First-principles data

- monoclinic ZrO2(-111) hydroxylated to 4.5 bridged OH groups/nm², surface Zr atom (bonded to 6 O, and to Cl of the adsorbate; 1.5 Å below the adsorbate-free surface's top heavy atom) beside intact adsorbed MoO2Cl2, coverage 0.75 × 10¹⁴ cm⁻²: r2SCAN ΔSCF on r2SCAN+rVV10 geometries (remark: its lab check passed, but had no case like this; a bond of the surface opens; less sure for a transition metal in a compound) core-level Zr 3d5/2 binding-energy shift (relative to the substrate's own line) 0.12 eV, initial-state part of the Zr 3d5/2 shift (relative to the substrate's own line) 0.07 eV, final-state (screening) part of the Zr 3d5/2 shift (relative to the substrate's own line) 0.05 eV
- TiN(111) slab capped by a complete O plane in place of the next N plane, with one O–H bond per three capping O atoms, Zr atom (bonded to 4 Cl, and to O of the surface) of intact adsorbed ZrCl4, coverage 1.08 × 10¹⁴ cm⁻²: r2SCAN ΔSCF on r2SCAN+rVV10 geometries (remark: not checked against measurements; an idealized termination; less sure for a transition metal in a compound) core-level Zr 3d5/2 binding-energy shift (relative to Zr bonded to 4 Cl in gaseous ZrCl4, after adding the adsorbate-free surface's work function) -4.23 eV, initial-state part of the Zr 3d5/2 shift (relative to Zr bonded to 4 Cl in gaseous ZrCl4, after adding the adsorbate-free surface's work function) -1.68 eV, final-state (screening) part of the Zr 3d5/2 shift (relative to Zr bonded to 4 Cl in gaseous ZrCl4, after adding the adsorbate-free surface's work function) -2.55 eV
- α-cristobalite SiO2(101) with 4.9 Q³ silanols/nm², Zr atom (in C4H13N2OZr; bonded to 2 N and O, and to 2 O of the surface) of the adsorbed product of the step O-Zr(NMe2)3* + H2O → O-Zr(NMe2)2(OH)* + HNMe2 (earlier: Zr(NMe2)4 binds at O-H and loses NMe2 as HNMe2), coverage 0.61 × 10¹⁴ cm⁻²: PBEsol ΔSCF on r2SCAN+rVV10 geometries (remark: not checked against measurements; the product may have lower forms; less sure for a transition metal in a compound) core-level Zr 3d5/2 binding-energy shift (relative to Zr bonded to 4 N in gaseous Zr(NMe2)4) 1.79 eV
- H/Ru(0001) (1 ML, fcc hollow), Zr atom (bonded to 4 N, and to 3 Ru of the surface) of intact adsorbed Zr(NMe2)4, coverage 0.99 × 10¹⁴ cm⁻²: RPBE ΔSCF on r2SCAN+rVV10 geometries (remark: not checked against measurements; partly dissociated, with a bond stretched by over 18%; a bond of the surface opens; less sure for a transition metal in a compound) core-level Zr 3d5/2 binding-energy shift (relative to Zr bonded to 4 N in gaseous Zr(NMe2)4, after adding the adsorbate-free surface's work function) 0.00 eV
- half-monolayer (2×1) phase of O in triply coordinated sites on Mo(110), Zr atom (in C9H17N2Zr; bonded to 2 N and 5 C, and to 2 O of the surface) of reacted ZrCp(NMe2)3 (split into C9H17N2Zr (on Mo and O) and C2H6N (on Mo)), coverage 0.89 × 10¹⁴ cm⁻²: r2SCAN ΔSCF on r2SCAN+rVV10 geometries (remark: not checked against measurements; other products may be lower; less sure for a transition metal in a compound) core-level Zr 3d5/2 binding-energy shift (relative to Zr bonded to 3 N and 5 C in gaseous ZrCp(NMe2)3, after adding the adsorbate-free surface's work function) 0.56 eV, initial-state part of the Zr 3d5/2 shift (relative to Zr bonded to 3 N and 5 C in gaseous ZrCp(NMe2)3, after adding the adsorbate-free surface's work function) 2.70 eV, final-state (screening) part of the Zr 3d5/2 shift (relative to Zr bonded to 3 N and 5 C in gaseous ZrCp(NMe2)3, after adding the adsorbate-free surface's work function) -2.14 eV
- hydroxylated α-Al2O3(0001), with 15.3 bridging OH per nm², Zr atom (bonded to 4 I, and to 3 O of the surface) of intact adsorbed ZrI4, coverage 0.73 per nm²: PBEsol ΔSCF on r2SCAN+rVV10 geometries (remark: not checked against measurements; less sure for a transition metal in a compound) core-level Zr 3d5/2 binding-energy shift (relative to Zr bonded to 4 I in gaseous ZrI4) -1.98 eV
- AlN(0001) slab with a mixed top termination of 75% Al–NH2 and 25% Al–NH3, Zr atom (bonded to 4 Cl, and to 3 N of the surface) of intact adsorbed ZrCl4, coverage 1.00 × 10¹⁴ cm⁻²: r2SCAN ΔSCF on r2SCAN+rVV10 geometries (remark: not checked against measurements; the slab has an unscreened polarization field; less sure for a transition metal in a compound) core-level Zr 3d5/2 binding-energy shift (relative to Zr bonded to 4 Cl in gaseous ZrCl4) -3.90 eV, initial-state part of the Zr 3d5/2 shift (relative to Zr bonded to 4 Cl in gaseous ZrCl4) -2.54 eV, final-state (screening) part of the Zr 3d5/2 shift (relative to Zr bonded to 4 Cl in gaseous ZrCl4) -1.36 eV
- InGaZnO4 (amorphous, 6.9 surface OH per nm²), Zr atom (in C11H24N3Zr; bonded to 3 N and 5 C, and to O of the surface) of reacted ZrCp(NMe2)3 (turned into C11H24N3Zr (with H from the slab, on Ga and O)), coverage 0.86 × 10¹⁴ cm⁻²: r2SCAN ΔSCF on r2SCAN+rVV10 geometries (remark: not checked against measurements; one small patch, and a learned potential made the glass; the surface is metastable, as it has a lower form; other products may be lower; less sure for a transition metal in a compound) core-level Zr 3d5/2 binding-energy shift (relative to Zr bonded to 3 N and 5 C in gaseous ZrCp(NMe2)3) 1.05 eV, initial-state part of the Zr 3d5/2 shift (relative to Zr bonded to 3 N and 5 C in gaseous ZrCp(NMe2)3) 1.88 eV, final-state (screening) part of the Zr 3d5/2 shift (relative to Zr bonded to 3 N and 5 C in gaseous ZrCp(NMe2)3) -0.83 eV